Simulation summary

- the gas-phase ion-pair formation e⁻ + La(NH2)(NMe2)2 → La(NH2)(NMe2)⁺ + NMe2⁻ + e⁻: ωB97M-V//ωB97X-D3(BJ) (remark: not checked against measurements) thermodynamic threshold (T = 0 K) 7.67 eV
- the gas-phase dissociative ionization e⁻ + NbF4(NEtMe) → NbF4 + NEtMe⁺ (rearranged) + 2 e⁻: ωB97M-V//ωB97X-D3(BJ) (remark: not checked against measurements) thermodynamic threshold (T = 0 K) 8.17 eV
- gas-phase dissociative ionization e⁻ + LaCl3(PMe3) → LaCl3 + PMe3⁺ + 2 e⁻: r²SCAN-D4//ωB97X-D3(BJ) (remark: not checked against measurements) thermodynamic threshold (T = 0 K) 8.77 eV
- the gas-phase dissociative ionization e⁻ + Cu(acac)(NMe3) → Cu(NMe3)⁺ + acac + 2 e⁻, acac: acetylacetonato: r²SCAN-D4//ωB97X-D3(BJ) (remark: not checked against measurements) thermodynamic threshold (T = 0 K) 9.89 eV
- gas-phase ion-pair formation e⁻ + Cu(acac)(PMe3) → Cu(acac)⁻ + PMe3⁺ + e⁻, acac: acetylacetonato: PBE0-D3(BJ)//ωB97X-D3(BJ) (remark: not checked against measurements) thermodynamic threshold (T = 0 K) 9.04 eV
- electron-impact dissociative ionization of gaseous TaCl₄(Me-amd) to neutral TaCl₄ and a rearranged Me-amd⁺ cation, with 2 electrons leaving, Me-amd: N,N'-dimethylacetamidinato: PBE0-D3(BJ)//ωB97X-D3(BJ) (remark: not checked against measurements) thermodynamic threshold (T = 0 K) 12.19 eV
- the gas-phase dissociative electron attachment e⁻ + GaCl2(hmds) → GaCl(hmds)⁻ + Cl, hmds: bis(trimethylsilyl)amido: PBE0-D3(BJ)//ωB97X-D3(BJ) (remark: not checked against measurements) thermodynamic threshold (T = 0 K) 1.76 eV
- the gas-phase dissociative electron attachment e⁻ + Ti(C5Me5)H3 → TiH3 + C5Me5⁻: B2GP-PLYP-D3(BJ)//ωB97X-D3(BJ) (remark: not checked against measurements) thermodynamic threshold (T = 0 K) 2.95 eV